Calculated properties

Crystal & Space group & System & Method & Remark & Result & measured \\
\hline
InGa$_2$Al$_3$Sb$_6$ & Pm & neutral Ga-site vacancy (site 1 of 2), 48-atom cell, from the pure elements & DFT-PBEsol & doubtful & defect formation enthalpy ΔH$_f$ 1.96 eV & - \\
ZnGa$_3$Al$_{12}$ & P4/mmm & - & r2SCAN+SOC & - & density of states within about 0.4 eV of the Fermi energy 0.338 states/eV per atom & - \\
Ba$_2$Sr$_3$InGa$_5$ & P-6m2 & neutral Ga-site vacancy (4-fold site), 33-atom cell & DFT-HSE06 & - & density of states within about 0.4 eV of the Fermi energy 0.498 states/eV per atom & - \\
Ru$_2$IrCo$_4$ & R3m & - & DFT-r2SCAN & doubtful; without LO-TO splitting & highest phonon wavenumber at q = 0 (without LO–TO splitting) 267 1/cm & - \\
(110)-oriented GaAlGe surface & F-43m & 11.0 Å film & DFT-PBEsol & - & surface energy per unit area 0.73 J m⁻² & - \\
ZrFe2Sn & Fm-3m & - & PBEsol+DMFT & - & highest long-lived on-site d-electron moment in the paramagnetic (PM) phase 0.214 Bohr magnetons; largest unscreened (instantaneous) d-shell local moment 1.704 Bohr magnetons; quasiparticle mass enhancement 1/Z 1.591 & - \\
MgPb$_3$Sn$_2$Te$_6$ & P-1 & Bi substituting for Te (next to 3 Pb and 3 Sn), 1 in 18 & DFT-PBEsol & - & substitution energy 1.15 eV & - \\
Ta4Rh & I4/m & (110) surface, 15.1 Å film & MS1 & - & vacuum work function 3.97 eV & - \\
(110)-oriented La$_2$Se$_3$ surface & P2$_1$/m & 11.3 Å film & DFT (LDA) & - & theoretical bandgap energy 1.20 eV & bulk La2Se3 (I-43d): band gap 2.3 eV \\
YCuPb & - & (10-10) thin film, about 8 Å thick, with Au for the outermost Cu & DFT-HSE06 & - & theoretical bandgap energy 0.00 eV & - \\
Ca$_2$Nb$_2$O$_7$ & C2/m & - & DFT-HSE06 & - & theoretical smallest valence-to-conduction band gap at the same k-point 5.880 eV & - \\
Mg$_5$Ta$_3$N$_8$ & R-3m & neutral Mg-site vacancy (site 2 of 3), 32-atom cell & AM05 & - & density of states within about 0.4 eV of the Fermi energy 0.007 states/eV per atom & - \\
Cd$_4$ZnHgSe$_5$Te & Cm & - & DFT-HSE06 & - & ΔH$_f$ -0.66 eV/atom & - \\
(110)-oriented La$_3$Zn$_2$Al surface & P4/mmm & 13.0 Å film & DFT-HSE06 & - & density of states within about 0.2 eV of the Fermi energy 0.605 states/eV per atom & - \\
TiCoNi2Al2 & Cmmm & (010) surface, 12.4 Å film & optPBE-vdW & doubtful: it includes the strain energy of another functional's geometry & surface energy per unit area 1.42 J m⁻² & - \\
Mn4Al3Zn & I4/mmm & - & MACE-MPA-0 (machine-learned potential) & - & transverse sound velocity v$_t$ of the polycrystalline aggregate 3.662 km/s; θ$_D$^el 510.9 K & - \\